DFT results

HSE06 ΔSCF on r2SCAN+rVV10 geometries predicts that a Cl atom (bonded to Sn, and to Hf of the surface; Cl-Sn 2.57 Å, Cl-surface Hf 2.64 Å) of intact adsorbed SnCl4 on monoclinic HfO2(-111) hydroxylated to 2.3 bridged and 2.3 terminal OH groups/nm² (surface concentration Γ = 0.76 nm⁻²) (remark: not checked against measurements; a bond of the surface opens) has a Cl 2p3/2 binding energy shift relative to Cl bonded to Sn in gas-phase SnCl4 of -2.25 eV.
PBEsol ΔSCF on r2SCAN+rVV10 geometries gives a Cl atom (bonded to Nb) of intact adsorbed NbCl5 on bare Rh(111) slab (surface concentration Γ = 1.01 nm⁻²) (remark: not checked against measurements; at best metastable, as a reacted form is lower; a charge-transfer final state, so the main line may lie higher) a ΔEB(Cl 2p3/2) + Φ(adsorbate-free surface), relative to the average over 5 Cl bonded to Nb in gaseous NbCl5 of -2.98 eV.
r2SCAN ΔSCF on r2SCAN+rVV10 geometries predicts that a Cl atom (in AlCl2; bonded to Al) of the adsorbed product of the step O-H* + AlCl3 → O-AlCl2* + HCl on hydroxylated bixbyite In2O3(111) surface with 3.4 bridging OH groups per nm² (surface concentration Γ = 0.56 nm⁻²) (remark: not checked against measurements; the product may have lower forms) has a Cl 2p3/2 binding energy shift relative to Cl bonded to Al in gas-phase AlCl3 of -3.20 eV, a Cl 2p3/2 CLS in the initial-state approximation, relative to Cl bonded to Al in isolated AlCl3 molecules of -2.18 eV and a screening contribution to the Cl 2p3/2 binding energy shift with respect to Cl bound to Al in gaseous AlCl3 of -1.02 eV.
PBEsol ΔSCF on r2SCAN+rVV10 geometries gives a Cl atom (bonded to Al; accepting 2 H bonds from N) of intact adsorbed AlMe2Cl on AlN(10-10), with one NH2 on each top Al and one H on each top N (coverage 1.08 per nm²) (remark: not checked against measurements) a ΔBE Cl 2p3/2 vs. gaseous AlMe2Cl reference (Cl bonded to Al) of -2.40 eV.